DFT results

Co2ZnAl (Fm-3m) by PBEsol -> enthalpy of formation -0.3 eV atom⁻¹
CoNiTe3 (R-3m) by r²SCAN+rVV10 -> volume 22 Å3/atom
Ni3Mn (I4/mmm) by r²SCAN (remark: the magnetic order is undecided) -> maximum local moment m_max 3.51 μ_B, μ0M 1.46 T, absolute value of the spin polarization at EF 65 %, energy of the lowest non-ferromagnetic order relative to the ferromagnetic state 1 meV per magnetic atom; vs lab value: Ni3Mn (Cu3Au type, ordered, Pm-3m): ordered moment 3.18 μB (for Mn, 298 K, neutron diffraction); Ni3Mn (L1_2, Pm-3m): saturation magnetisation 1 T
SrAgAuGe (Amm2) by r²SCAN -> enthalpy of formation -0.5 eV atom⁻¹